the decomposition of surface-bound SiF(CH3)3 to surface-bound Si(CH3)3 and fluorine adatom on Ir(111) was studied in RPBE//rev-vdW-DF2 (remark: the reactant is unbound in this method, so this means little), where its activation barrier relative to the adsorbed reactant equals 1.67 eV.

Within PBEsol ΔSCF on r²SCAN geometries, Sb on Ga's site in wurtzite GaN [P63mc] (charge +2, atom: Ga with 4 N at 1.92 to 2.01 Å, 3.3 Å from the defect) (remark: such values missed their lab check, which had only other elements) is found to have a ΔBE(Ga 2p) vs. defect-free bulk of 0.89 eV.

Within r²SCAN with half a core hole, an O atom (neighbours In at 2.03 Å (which has 6 O), In at 2.04 Å (5 O), In at 2.19 Å (5 O)) in low-density a-InGaZnO4 model with ρ = 5.53 g·cm⁻³ (defect-free quenched configuration #4, spectral broadening 1 eV, measured ZnO peak used as the energy calibration standard) (remark: such values missed their lab check; a learned potential made the glass) is found to have a photon energy at which the O K-edge absorption cross section first reaches 0.25 Mb of 530.77 eV, an O K-edge XAS centroid (528–548 eV) of 538.42 eV, an O K-edge XANES peak energy (peak 1 of 5) of 532.9 eV, an O K-edge absorption peak energy (2nd of 5 peaks) of 536.7 eV, an O K-edge XAS peak energy E_peak (3rd of 5) of 539.3 eV and an O K-edge XANES peak energy (peak 4 of 5) of 540.8 eV.

PH3 on an initially clean (111) surface of CoSi2, topmost layers Si-Co-Si (associative (non-dissociative) adsorption at 0.91 nm⁻²) was studied in vdW-DF2 (remark: not checked against measurements), where its Ead (negative values indicate attraction to the surface) equals -0.73 eV.

Within ωB97X-D3(BJ), the gas-phase reaction HfI4 + cyclo[NHSiH2NHSiH2] → Hf(NHSiH2NHSiH2I)I3 (second reactant: a molecular model of a silazane ring of two Si; surface modeled: silicon nitride) (remark: a structure keeps a stray imaginary mode) is found to have a length of the reacting Si–N bond in the second reactant of 1.73 Å, a Mayer bond order of the reacting Si-N bond in the second reactant of 1.05 and a reaction-site Si charge in the second reactant from Hirshfeld population analysis of 0.42 e.

Within r²SCAN ΔSCF on r²SCAN+rVV10 geometries, an N atom (bonded to 2 H and C, and to Ru of the surface) of intact adsorbed aniline on pristine Ru(0001) (coverage 0.99 × 10¹⁴ cm⁻²) (remark: its lab check passed, but had no case like this) is found to have a N 1s binding energy (referenced to the Fermi level, calibrated to one measured line) of 400.55 eV.

Within LAK on r²SCAN geometries, an In atom (with a share of the trapped electrons; neighbours O at 2.14, 2.17, 2.28, 2.28 and 2.43 Å; nearest metal Zn at 2.78 Å; 1.8 Å from the defect) at an O vacancy (charge 0; the missing O was bonded to 2 In and 1 Zn; nearest metals In at 1.7 Å, Zn at 1.7 Å, In at 1.8 Å, Zn at 3.4 Å and Zn at 3.5 Å) in amorphous ternary oxide containing indium and zinc in a mole ratio of 1 to 1 (remark: such values missed their lab check, which had only other elements; a learned potential made the glass) is found to have a ¹¹⁵In quadrupolar coupling constant C_Q of 219 MHz and an asymmetry parameter of the nuclear quadrupole interaction of 0.70.

Within rev-vdW-DF2, the band of the twist of SiH2 bonded to C and Ge (mixed with the rock of CH3 bonded to Si; one mode per cell) at the reacting site after the step SiH3CH3(g) → SiH2CH3* + H* (at the two atoms of one dimer (bare Ge and bare Ge)) on otherwise H-covered Si(001)-2×1 (2.4 nm² cell) (remark: the product may have lower forms) is found to have a harmonic frequency ω of 586 cm⁻¹.

Within r²SCAN+rVV10, the band of the bend of OH bonded to Hf and Si (one mode per cell) at the reacting site after the step O-H* + Hf(NEtMe)4 → O-Hf(NEtMe)3* + HNEtMe on α-cristobalite SiO2(101) with 4.9 single silanols per nm² (1.6 nm² cell) (remark: not checked against measurements; the product may have lower forms) is found to have an infrared intensity I⊥ (per cell, field perpendicular to the surface plane) of 32 km/mol.

the (101) surface of tetragonal (P42/nmc) ZrO2 (indexed on the primitive cell, with water at a chemical potential of -1.5 eV from a free molecule's energy at 0 K, lowest termination found) was studied in r²SCAN+rVV10 (remark: not checked against measurements), where its water coverage equals 2.2 H2O per nm².

Within HISS + transition-state theory with a kT/h prefactor, the •Si≡N3 defect near the interface of Si3N4 on polar-face GaN (1.0 Å into the amorphous Si3N4 from interface 2, the N face, (000-1), of GaN against Si3N4, total charge 0, reaction: Si-H → bare Si + H on a nearby anion) (remark: one path at one site in one model; the bonds that change differ from those named; not checked against measurements) is found to have a decadic logarithm of the forward rate constant in 1/s, corrected for zero-point energy, at 125 °C of -12.6, a decadic logarithm of the forward rate constant in 1/s, corrected for zero-point energy, at 400 °C of -1.9, a base-10 logarithm of the reverse rate constant (s⁻¹) including zero-point energy at 125 °C of 5.0 and a base-10 logarithm of the reverse rate constant (s⁻¹) including zero-point energy at 400 °C of 8.4.

Within binary-encounter-Bethe (BEB) theory on Hartree-Fock orbitals with an ωB97M-V threshold, gaseous HfH(iPr)3 (name: hydridotriisopropylhafnium) (remark: not checked against measurements; Hartree-Fock's electronic state may differ from DFT's) is found to have a peak total electron-impact ionisation cross-section of 30.0 Å² and an incident electron energy at maximum ionization cross section of 72 eV.

Within rev-vdW-DF2, adsorbed CH3CHO on the Ni-terminated (100) surface of δ-Ni2Si (axis convention b < a < c) is found to have a ΔZPVE on adsorption of 0.04 eV, an adsorbate net charge from Bader charge analysis of -0.05 e, a work function change upon adsorption at one adsorbate per 1.05 nm² of -0.89 eV and an ω_max of the adsorbate (harmonic) of 3048 cm⁻¹.

SrNi5P3 [Cmcm] (r2SCAN-relaxed structure, a < c < b) was studied in DFT-r2SCAN, where its Sharvin conductance per unit area through the (001) plane equals 0.308 ×10¹⁵ S/m², its Sharvin conductance per unit area through the (100) plane equals 0.425 ×10¹⁵ S/m², its Sharvin conductance per unit area through the (010) plane equals 0.285 ×10¹⁵ S/m², its Sharvin conductance per unit area through the (110) plane equals 0.419 ×10¹⁵ S/m², its Sharvin conductance per unit area through the (101) plane equals 0.429 ×10¹⁵ S/m² and its Sharvin conductance per unit area through the (011) plane equals 0.315 ×10¹⁵ S/m².

Within rev-vdW-DF2, the decomposition of adsorbed MoO(NH)(OH) to adsorbed MoO(NH) and OH over the Mo/N-terminated (001) surface of β-Mo2N (remark: the program warned about an electronic state) is found to have a stretched Mo-O bond length in the TS geometry (bond breaking) of 3.25 Å, a modulus of the imaginary harmonic frequency of the transition structure on a rigid slab of 106 cm⁻¹, a net charge on the adsorbate at the saddle point (Bader partitioning) of -1.40 e and a ZPE correction to the forward barrier of -0.03 eV.

Within binary-encounter-Bethe (BEB) theory on Hartree-Fock orbitals with an ωB97M-V threshold, gaseous S(O)H (name: hydridooxosulfur) (remark: not checked against measurements) is found to have a k_ion (Maxwellian electrons, kBT = 2 eV) of 8.8e-17 m³/s, a k_ion (Maxwellian electrons, kBT = 3 eV) of 7.8e-16 m³/s, a k_ion (Maxwellian electrons, kBT = 5 eV) of 5.4e-15 m³/s and a k_ion (Maxwellian electrons, kBT = 10 eV) of 3e-14 m³/s.

ligand substitution in aqueous medium ([WO2(OH)2(H2O)2] + C6H5NO2 ⇄ [WO2(C6H4NO2)(OH)(H2O)] + 2 H2O) (ligand, in any protonation state: picolinate) was studied in LC-ωPBE-D3(BJ)/SMD//B3LYP-D4 with no outer waters (remark: not checked against measurements, and ωB97M-V/SMD's mean absolute error on binding constants is 8.1 log units), where its base-10 logarithm of the equilibrium constant at 25 °C equals 6.9.

Al on Ta's site in ferroelectric LiTaO3 [R3c] was studied in r²SCAN with HSE06 band edges (remark: a charge may not be stable; the host's gap is unsure; the carriers probably lie mostly on the host's atoms), where its (+3/+2) triple donor level above the valence band equals 0.97 eV, its (+3/+2) triple donor level below the conduction band equals 4.46 eV, its (+2/+1) double donor level above the valence band equals 1.12 eV and its (+2/+1) double donor level below the conduction band equals 4.31 eV.

Si-terminated PtSi(011) slab (axes b < a < c) carrying adsorbed SiN was studied in rev-vdW-DF2 (remark: this method missed its lab check), where its formation energy referenced to gas-phase NH3, SiH4 and H2 equals 0.49 eV.

Within B2GP-PLYP-D3(BJ)//ωB97X-D3(BJ), gaseous MoO(acac) (name: (acetylacetonato)oxomolybdenum) (remark: not checked against measurements; spin-contaminated) is found to have an anion vertical detachment energy of 0.95 eV.

The coherent twin boundary on (111) in AlSb [F-43m] (a rotation twin, under 2% tensile biaxial strain in the plane) was studied in PBEsol on r²SCAN geometries, where its electron potential-energy step across the fault, towards the cation face equals 0.009 eV.

N on O's site in amorphous In-Ga oxide (In:Ga = 1:1) (at an O site originally bonded to Ga at 1.89 Å, Ga at 1.92 Å, In at 2.16 Å, Ga at 2.20 Å) was studied in HISS (remark: a learned potential made the glass; not checked against measurements, and a related check on crystals missed; one site in one model), where its reaction energy for filling the oxygen vacancy with ½N2 (charge state 0 → -1, Fermi level at the CBM, negative if favorable) equals 0.02 eV and its reaction energy for filling the oxygen vacancy with ½N2 (charge state +2 → -1, Fermi level at the CBM, negative if favorable) equals -0.39 eV.

Nitrogen at an interstitial site (N(i)) in monoclinic gallium oxide (charge +2, spin 1/2, about C1 symmetry, nucleus: O with 1 N at 1.30 Å and 2 Ga at 1.99 to 2.17 Å, 1.3 Å from the atom with the most spin) was studied in PBEsol on HSE06 geometries, where its isotropic hyperfine interaction with the oxygen-17 nucleus equals -5.97 MHz, its anisotropic ¹⁷O hyperfine coupling constant b (A∥ = a + 2b) equals -26.5 MHz, its ¹⁷O quadrupole coupling constant equals -11.1 MHz and its Voronoi spin population of the atom equals 0.149 electrons.

gaseous LaCl3(OH2)⁻ (doublet, anion of: aquatrichlorolanthanum) was studied in ωB97X-D3(BJ), where its ZPE equals 0.746 eV, its lowest harmonic wavenumber ν̃_min equals 20 cm⁻¹ and its max. harmonic vib. freq. equals 3817 cm⁻¹.